Simulation summary

aqueous hydrolysis of SiH₃-OH at the Si–O linkage, in neat water with 3 additional explicit waters, associative route / ωB97M-V/C-PCM//B3LYP-D4 (remark: this method missed its lab check; the change with temperature is unreliable) / base-10 logarithm of the per-bond Eyring rate (s⁻¹) in neat water at 80 °C -3.4 / base-10 logarithm of the per-bond Eyring rate (s⁻¹) in neat water at 160 °C -1.8
Si–C cleavage reaction of Si(OH)₂F-CH₂SiH₃ (a cluster modeling SiC or SiCO) with H₃PO₄ in water, microsolvated by 3 extra waters, 1 mol/L etchant, associative route / ωB97M-V/C-PCM//B3LYP-D4 (remark: this method missed its lab check; the change with temperature is unreliable) / base-10 logarithm of the per-bond Eyring rate in s⁻¹ at 80 °C and an etchant concentration of 1 mol L⁻¹ -12.7 / base-10 logarithm of the per-bond Eyring rate in s⁻¹ at 160 °C and an etchant concentration of 1 mol L⁻¹ -10.1
aqueous cleavage of the Si-Ge bond of Si(OH)-Ge at a corner of a ten-atom cage cut from silicon and capped with H, as on a (111) face, with Si elsewhere (a cluster model of SiGe) by OH⁻, microsolvated by 3 additional H2O, c(etchant) = 1 mol/L, direct path without an adduct / PBE0-D3(BJ)/SMD//B3LYP-D4 (remark: this method missed its lab check; the change with temperature is unreliable; ωB97M-V's barriers for Ge and SiGe are far above those from measured etch rates) / base-10 logarithm of the per-bond Eyring rate in s⁻¹ at 80 °C and an etchant concentration of 1 mol L⁻¹ 2.5
the aqueous oxidation of the Si-H bond of Si(OSiH3)(SiH3)2-H (a cluster model of silicon's native oxide) by ClO⁻, 3 further explicit waters, etchant at 1 mol/L, multistep oxidation / LC-ωPBE-D3(BJ)/SMD//B3LYP-D4 (remark: this method missed its lab check; the change with temperature is unreliable; only the oxidant's O transfer was searched, and its Cl transfer may be much faster) / base-10 logarithm of the per-bond Eyring rate in s⁻¹ at 80 °C and an etchant concentration of 1 mol L⁻¹ -1.3
aqueous reaction Si(NH₂)₂(OH)-N(SiH₃)₂ + H₂F₃⁻ (Si–N scission, SiN_x cluster model), microsolvated by 3 extra waters, 1 mol/L etchant, associative route / LC-ωPBE-D3(BJ)/SMD//B3LYP-D4 (remark: this method missed its lab check; the change with temperature is unreliable; probably overstates the barrier, as another protonated group would leave first; ωB97M-V's Si-N barriers are far below those from measured etch rates) / base-10 logarithm of the per-bond Eyring rate in s⁻¹ at 80 °C and an etchant concentration of 1 mol L⁻¹ 1.2
silicon–fluorine bond scission in Si(OH)₃-F on reaction with OH⁻ under aqueous conditions, microsolvated by 6 extra waters, 1 mol/L etchant, associative route / r²SCAN-D4/SMD//B3LYP-D4 (remark: this method missed its lab check; the change with temperature is unreliable) / base-10 logarithm of the per-bond Eyring rate in s⁻¹ at 80 °C and an etchant concentration of 1 mol L⁻¹ 4.6
Ga–N bond cleavage in GaF₂(H₂O)-NHGa(OH)₂(H₂O) (a cluster model of GaN) by HCl in aqueous solution, 1 M pre-complexed etchant, +3 explicit H2O, new metal-ligand bond forms first / ωB97M-V/C-PCM//B3LYP-D4 (remark: this method missed its lab check; the change with temperature is unreliable; the metal has fewer neighbors than in many solids, so may react far more easily than its film; the metal may hold too few waters; ωB97M-V's barriers on metals are below measured ones; forms with a further bridge, which can be much lower, were left out) / log10 of the Eyring rate constant per bond (s⁻¹) at 80 °C and 1 M preassociated etchant 4.3
aqueous reaction Si(OH)₃-NHSiH₃ + OH⁻ (Si–N scission, SiN_x cluster model), cluster-continuum, 1 added explicit waters, etchant at 1 M, addition–elimination via an adduct / r²SCAN-D4/SMD//B3LYP-D4 (remark: this method missed its lab check; the change with temperature is unreliable; with so few waters the barrier may be far off; ωB97M-V's Si-N barriers are far below those from measured etch rates) / base-10 logarithm of the per-bond Eyring rate in s⁻¹ at 80 °C and an etchant concentration of 1 mol L⁻¹ 5.1
hydrolysis by water of the Si-Si bond of SiH₃-SiH₃ in aqueous solution (cluster model of silicon), in neat water with 2 additional explicit waters, direct route without adduct formation / r²SCAN-D4/SMD//B3LYP-D4 (remark: this method missed its lab check; the change with temperature is unreliable) / base-10 logarithm of the per-bond Eyring rate (s⁻¹) in neat water at 80 °C -8.8 / base-10 logarithm of the per-bond Eyring rate (s⁻¹) in neat water at 160 °C -6.2
Ge–O bond cleavage in Ge(OH)₃-OGe(OH)₃ (a cluster model of GeO₂) by H₃PO₄ in aqueous solution, microsolvated by 2 extra waters, 1 mol/L etchant, associative route / LC-ωPBE-D3(BJ)/SMD//B3LYP-D4 (remark: this method missed its lab check; the change with temperature is unreliable) / base-10 logarithm of the per-bond Eyring rate in s⁻¹ at 80 °C and an etchant concentration of 1 mol L⁻¹ 6.0 / base-10 logarithm of the per-bond Eyring rate in s⁻¹ at 160 °C and an etchant concentration of 1 mol L⁻¹ 5.0
the aqueous cleavage of the Sc-O bond of Sc(OH)2(H2O)-OSi(OH)3 (a cluster model of a silicate of Sc) by F⁻, 3 further explicit waters, etchant at 1 mol/L, a path on which the metal first binds the new group / ωB97M-V/C-PCM//B3LYP-D4 (remark: this method missed its lab check; the change with temperature is unreliable; the metal has fewer neighbors than in many solids, so may react far more easily than its film; the metal may hold too few waters; ωB97M-V's barriers on metals are below measured ones; forms with a further bridge, which can be much lower, were left out) / base-10 logarithm of the per-bond Eyring rate in s⁻¹ at 80 °C and an etchant concentration of 1 mol L⁻¹ 5.8
aqueous reaction SiF₃-NHSiH₃ + OH⁻ (Si–N scission, SiN_x cluster model), microsolvated by 6 extra waters, 1 mol/L etchant, associative route / PBE0-D3(BJ)/SMD//B3LYP-D4 (remark: this method missed its lab check; the change with temperature is unreliable; ωB97M-V's Si-N barriers are far below those from measured etch rates) / base-10 logarithm of the per-bond Eyring rate in s⁻¹ at 80 °C and an etchant concentration of 1 mol L⁻¹ 4.1
aqueous Si-Si bond oxidation reaction Si(OH)₃-SiH(SiH₃)₂ + H₂O₂ (cluster model of silicon), 3 extra explicit H2O, [etchant] = 1 M, multistep oxidation pathway / PBE0-D3(BJ)/SMD//B3LYP-D4 (remark: this method missed its lab check; the change with temperature is unreliable) / base-10 logarithm of the per-bond Eyring rate in s⁻¹ at 80 °C and an etchant concentration of 1 mol L⁻¹ -1.9
aqueous reaction of water with the SiO₂ model cluster SiF₃-OSi(OH)₃ that breaks the Si–O bond, in neat water with 6 additional explicit waters, associative route / PBE0-D3(BJ)/SMD//B3LYP-D4 (remark: this method missed its lab check; the change with temperature is unreliable) / base-10 logarithm of the per-bond Eyring rate (s⁻¹) in neat water at 80 °C 8.2 / base-10 logarithm of the per-bond Eyring rate (s⁻¹) in neat water at 160 °C 7.4
Si-H oxidation in Si(SiH₃)₂F-H by H₂O₂ with HCl in water (Si cluster model), extra explicit H2O: 3, etchant: 1 M and preassociated, oxidation: multistep / DLPNO-CCSD(T)/CBS//B3LYP-D4 plus ωB97M-V/SMD solvation (remark: this method missed its lab check; the change with temperature is unreliable) / log10 of the Eyring rate constant per bond (s⁻¹) at 80 °C and 1 M preassociated etchant -5.6
Al–N bond cleavage in AlCl₂(H₂O)-NH₂ (a cluster model of AlN) by HF in aqueous solution, 3 added explicit waters, c(etchant) = 1 mol/L, via initial addition of the new group to the metal / PBE0-D3(BJ)/SMD//B3LYP-D4 (remark: this method missed its lab check; the change with temperature is unreliable; the metal has fewer neighbors than in many solids, so may react far more easily than its film; the metal may hold too few waters; ωB97M-V's barriers on metals are below measured ones) / base-10 logarithm of the per-bond Eyring rate in s⁻¹ at 80 °C and an etchant concentration of 1 mol L⁻¹ 4.8